Computed values

oxygen vacancy near the interface of germanium (001) with GeO2, 0.6 Å into the amorphous GeO2 from interface 1, total charge 0, reaction: Ge-Ge + HF → Ge-F + H-Ge by r2SCAN meta-GGA (remark: one path at one site in one model; the bonds that change differ from those named; may include a change elsewhere in the stack; not checked against measurements) → E_a,fwd 0.94 eV
an O vacancy near the interface of amorphous HfO2 on amorphous InGaZn4O7, 0.8 Å into the amorphous HfO2 from interface 2, total charge +2, reaction: H in the O vacancy + H on a nearby anion → the vacancy + H2 by r2SCAN meta-GGA (remark: one path at one site in one model; the reactants have a lower arrangement; not checked against measurements) → E_a,fwd 0.15 eV
Si DB with Si_2O backbonding near the interface of HfO2/SiO2/Si(001), 0.6 Å into the Si from interface 1, the upper (001) face of Si against SiO2, total charge +1, reaction: Si-H + H in a bond of the channel → bare Si + H2 by HSE06 hybrid DFT (remark: one path at one site in one model; the reactants have a lower arrangement; this method missed its lab check) → E_a,fwd 0.91 eV, reaction energy 0.19 eV
near-interface N dangling bond back-bonded to three Ga for Si3N4 on polar GaN faces, 0.9 Å into the GaN from interface 2, the N face, (000-1), of GaN against Si3N4, total charge 0, reaction: N-H → bare N + H on a nearby anion by HISS (remark: one path at one site in one model; not checked against measurements) → E_a,fwd 0.62 eV, backward barrier 0.46 eV, reaction energy 0.16 eV
near-interface N dangling bond back-bonded to two Si and one Ga for Si3N4 on polar Al0.25Ga0.75N faces, 1.1 Å into the amorphous Si3N4 from interface 1, the metal face, (0001), of Al0.25Ga0.75N against Si3N4, total charge 0, reaction: N-H + H′2 → N-H′ + HH′ by r2SCAN meta-GGA (remark: one path at one site in one model; an end point may not be fully relaxed; more than one step, with one saddle converged; the path dips below its start; not checked against measurements) → E_a,fwd 1.62 eV
Si dangling bond backed by two C and one N near the nitrided SiO2/4H-SiC(11-20) interface, 0.6 Å into the 4H-SiC from interface 1, total charge 0, reaction: Si-H + HCl → Si-Cl + H2 by r²SCAN+rVV10 (remark: one path at one site in one model; not checked against measurements) → E_a,fwd 0.60 eV, backward barrier 1.66 eV, reaction energy -1.05 eV
•O≡Hf3 center near the interface of a-HfO2 with single-layer MoS2, 1.8 Å into the amorphous HfO2 from interface 1, total charge 0, reaction: O-H + H′2 → O-H′ + HH′ by r²SCAN+rVV10 (remark: one path at one site in one model; not checked against measurements) → E_a,fwd 0.93 eV, backward barrier 0.86 eV, reaction energy 0.06 eV
threefold-coordinated Si atom (O_3≡Si•) near the interface of SiO2 on Si(001) (model 2), 2.6 Å into the amorphous SiO2 from interface 1, total charge 0, reaction: Si• + H2O → Si-OH + H by RPBE (remark: one path at one site in one model; not checked against measurements) → E_a,fwd 1.07 eV, backward barrier 1.11 eV, reaction energy -0.05 eV
ordinary Hf–O bond in the vicinity of the interface of amorphous HfO2 on amorphous In2O3, 2.0 Å into the amorphous HfO2 from interface 1, total charge 0, reaction: Hf-O + H2O → Hf-OH + H-O by RPBE (remark: one path at one site in one model; the bonds that change differ from those named; may include a change elsewhere in the stack; not checked against measurements) → E_a,fwd 1.08 eV, backward barrier 1.33 eV, reaction energy -0.25 eV
an O vacancy near the interface of amorphous HfO2 on amorphous In3GaZn2O8, 2.9 Å into the amorphous In3GaZn2O8 from interface 1, total charge 0, reaction: the O vacancy + H2 → 2 H on its cations by HSE06 hybrid DFT (remark: one path at one site in one model; the reactants have a lower arrangement; not checked against measurements) → E_a,fwd 1.18 eV, reaction energy -0.06 eV
ordinary Al–O bond in the vicinity of the interface of amorphous Al2O3 on amorphous InGa3Zn2O8, 1.9 Å into the amorphous Al2O3 from interface 1, total charge 0, reaction: Al-O + H2 → Al-H + H-O by HISS (remark: one path at one site in one model; not checked against measurements) → E_a,fwd 0.90 eV, backward barrier 0.13 eV, reaction energy 0.77 eV
oxygen vacancy (V_O) close to the interface between amorphous HfO2 and amorphous Al2O3, 0.9 Å into the amorphous HfO2 from interface 1, total charge +1, reaction: H in the O vacancy → the vacancy + H on a nearby anion by HSE06 hybrid DFT (remark: one path at one site in one model; an end point may not be fully relaxed; not checked against measurements) → E_a,fwd 2.53 eV, backward barrier 0.50 eV, reaction energy 2.03 eV
Si dangling bond back-bonded to two O atoms and one Si atom near the SiO2/Si0.75Ge0.25(110) interface (Si0.75Ge0.25 strained to Si), 1.4 Å into the amorphous SiO2 from interface 1, total charge 0, reaction: Si-H + HF → Si-F + H2 by HISS (remark: one path at one site in one model; not checked against measurements) → E_a,fwd 1.66 eV
near-interfacial V_O in model 2 of an amorphous SiO2/InGaZnO4 bilayer, both layers amorphous, 0.5 Å into the amorphous InGaZnO4 from interface 2, total charge 0, reaction: among the atoms of the O vacancy + H2, a step that breaks In-Si, Zn-O and H-H and forms In-O, In-O, In-O, In-H, Zn-O, Zn-O and Si-H by r2SCAN meta-GGA (remark: one path at one site in one model; a more direct path may be much lower; not checked against measurements) → E_a,fwd 1.16 eV, backward barrier 2.16 eV
ordinary Zn–O bond in the vicinity of the interface of amorphous HfO2 on amorphous InGa3Zn2O8, 0.3 Å into the amorphous HfO2 from interface 1, total charge 0, reaction: Zn-O + H2O → Zn-OH + H-O by RPBE (remark: one path at one site in one model; not checked against measurements) → E_a,fwd 1.04 eV, backward barrier 0.86 eV, reaction energy 0.18 eV
As dangling bond (back-bonds to one As, one Ga and one In) near Al2O3 on In0.5Ga0.5As(001) with an As-terminated surface, 1.4 Å into the In0.5Ga0.5As from interface 2, the lower As-terminated (001) face of In0.5Ga0.5As against Al2O3, total charge +1, reaction: As-H + H on an anion → bare As + H2 by HISS (remark: one path at one site in one model; the bonds that change differ from those named; more than one step, with one saddle converged; not checked against measurements) → E_a,fwd 1.21 eV
an N dangling bond (backed by two Si) near the interface of Si4O5N2 on Si(001), 3.7 Å into the amorphous Si4O5N2 from interface 2, total charge 0, reaction: N-H + H′2 → N-H′ + HH′ by r2SCAN meta-GGA (remark: one path at one site in one model; not checked against measurements) → E_a,fwd 3.28 eV, backward barrier 3.14 eV, reaction energy 0.14 eV
oxygen vacancy (V_O) close to the interface between amorphous Al2O3 and amorphous InGaZn4O7, 1.3 Å into the amorphous Al2O3 from interface 2, total charge +1, reaction: H in the O vacancy → the vacancy + H on a nearby anion by HSE06 hybrid DFT (remark: one path at one site in one model; not checked against measurements) → E_a,fwd 1.80 eV
a regular Si-O bond near the interface of HfO2/SiO2 on Si0.75Ge0.25(001) strained to Si, 0.5 Å into the amorphous SiO2 from interface 1, the upper (001) face of Si0.75Ge0.25 against SiO2, total charge 0, reaction: Si-O + HF → Si-F + H-O by HSE06 hybrid DFT (remark: one path at one site in one model; may include a change elsewhere in the stack; not checked against measurements) → E_a,fwd 0.98 eV, backward barrier 0.99 eV, reaction energy -0.01 eV
Si3≡Si• dangling bond near the Al2O3/Si(001) interface, 0.9 Å into the Si from interface 1, the upper (001) face of Si against Al2O3, total charge 0, reaction: Si-H → H in one of that atom's back bonds by HISS (remark: one path at one site in one model; the same calculation in HSE06 missed its lab check) → E_a,fwd 1.95 eV, backward barrier 0.93 eV, reaction energy 1.02 eV
ordinary In–O bond in the vicinity of the interface of amorphous Al2O3 on amorphous In3GaZn2O8, 3.3 Å into the amorphous In3GaZn2O8 from interface 2, total charge 0, reaction: In-O + H2O → In-OH + H-O by HSE06 hybrid DFT (remark: one path at one site in one model; an end point may not be fully relaxed; not checked against measurements) → E_a,fwd 0.41 eV, backward barrier 0.74 eV, reaction energy -0.33 eV
silicon dangling bond with two N neighbors and one O neighbor, near the interface between Si(001) and Si2N2O, 3.4 Å into the amorphous Si2N2O from interface 2, total charge 0, reaction: Si-H + H2O → Si-OH + H2 by HISS (remark: one path at one site in one model; not checked against measurements) → E_a,fwd 2.06 eV, backward barrier 2.55 eV, reaction energy -0.49 eV
an N dangling bond (backed by two Ga and one Al) near the interface of SiO2 on the polar faces of Al0.25Ga0.75N, 0.8 Å into the Al0.25Ga0.75N from interface 2, the N face, (000-1), of Al0.25Ga0.75N against SiO2, total charge 0, reaction: N• + H2 → N-H + H by RPBE (remark: one path at one site in one model; the start is hardly a minimum; the reactants have a lower arrangement; not checked against measurements) → E_a,fwd 0.00 eV, reaction energy -0.62 eV
ordinary In–O bond in the vicinity of the interface of amorphous Al2O3 on amorphous InGaZnO4, 2.0 Å into the amorphous InGaZnO4 from interface 1, total charge 0, reaction: In-O + H2 → In-H + H-O by RPBE (remark: one path at one site in one model; the bonds that change differ from those named; not checked against measurements) → E_a,fwd 0.77 eV, backward barrier 1.20 eV, reaction energy -0.44 eV